Simulation summary

Ca3HfSi2O9 (P21/c, No. 14) by r²SCAN => hole effective mass at 23° from the normal to the bc plane 3.0 m₀, hole effective mass along a direction 12° from [10−1] 9.3 m₀, hole eff. mass (b direction) 9.4 m₀
CoFeAlO4 (P41, No. 76) by r²SCAN+U => m_h (∥ ab) 1.5 m₀, hole mass parallel to the c-axis 3.6 m₀
Sr2CuRh3O8 (Cm) by r²SCAN => effective hole mass parallel to a 2.7 m₀, hole eff. mass (b direction) 3.5 m₀, effective hole mass along the ab-plane normal 28 m₀
C13H13F2IN2 (P-1) by r²SCAN+rVV10 => hole effective mass along a direction 21° from [11−1] 13 m₀, hole effective mass along a direction 5° from [1−11] 15 m₀
Cd2(HF2)(PF6)F2 (P-1) by r²SCAN => hole effective mass along a direction 5° from [1−10] 2.9 m₀, hole effective mass along a direction 14° from [110] 13 m₀
MgZnTe2 (P3m1, No. 156) by r²SCAN+rVV10 => m_h (∥ ab) 0.80 m₀, hole mass parallel to the c-axis 1.7 m₀
Li3PrAs2 (P-3m1, No. 164) by r²SCAN => m_h (∥ ab) 1.0 m₀, hole mass parallel to the c-axis 0.14 m₀
C14H18Cl2HgN2 (P-4b2, No. 117) by r²SCAN+rVV10 => m_h (∥ ab) 4.3 m₀, hole mass parallel to the c-axis 4.9 m₀
Y2Br2F (C2/m) by r²SCAN+rVV10 => hole eff. mass (b direction) 1.5 m₀, effective hole mass parallel to a 2.8 m₀, effective hole mass along the ab-plane normal 12 m₀
YBi2S4Cl (C2/m, No. 12) by r²SCAN+rVV10 => hole effective mass at 14° from the normal to the bc plane 0.71 m₀, hole eff. mass (b direction) 0.89 m₀, m_h at 14° to [001] 2.7 m₀
Li2Cu2TiS4 (I-42m, No. 121) by r²SCAN => m_h (∥ ab) 0.72 m₀
SrPrCuSe3 (Pnma, No. 62) by r²SCAN+rVV10 => hole eff. mass (b direction) 0.79 m₀, effective hole mass parallel to a 1.4 m₀, hole mass parallel to the c-axis 2.0 m₀